Simulation summary

the reaction OH* → H* + O* on Mo(110) precovered with 10.7 O per nm², 1.12 nm² cell by RPBE//rev-vdW-DF2 (remark: the layer has a lower arrangement that the search missed) => activation barrier relative to the adsorbed reactant 1.15 eV, transition-state energy relative to that on the clean surface, both referenced to the gas phase 0.73 eV
amorphous MoO3 slab with a surface OH density of 4.1 per nm², modeling the native oxide on molybdenum, reaction O-H* + MoOCl4 → O-MoCl4(OH)*, lateral cell area: 1.46 nm² by HSE06-D3(BJ)//r²SCAN+rVV10 (remark: r2SCAN+rVV10 missed its lab check on barriers; from a constrained structure, not a true saddle; one patch of a glass that a learned potential made) => ΔE‡ (from the adsorbed state) 1.45 eV, saddle-point energy relative to the isolated reactants 0.47 eV